Simulation summary

compound	space group	system	method	static ω_min in the supercell (SCPH, 300 K, r2SCAN+U-corrected MLIP) [cm^-1]	static ω of the softest unit-cell-doubling mode (SCPH, T = 300 K, ML potential corrected to r2SCAN+U) [cm^-1]	static frequency of the lowest Γ-point optical phonon at 300 K (SCPH, r2SCAN+U-corrected potential) [cm^-1]	static phonon frequency ω of the lowest-lying q = 0 optical mode, if polar, calculated by SCPH at 300 K with a potential corrected to the r2SCAN+U level [cm^-1]	anharmonicity measure σ at 300 K including zero-point motion (SCPH, r2SCAN+U-corrected potential)	degree of anharmonicity σ at 300 K excluding zero-point motion (SCPH, potential corrected to r2SCAN+U)
TiGe6NbMoF24	C2/c	temperature: 300	self-consistent phonons (a learned potential corrected by r2SCAN+U+rVV10, on DFT's structure as the potential relaxed it when warm)	-59	-58	-59	-59	0.39	0.40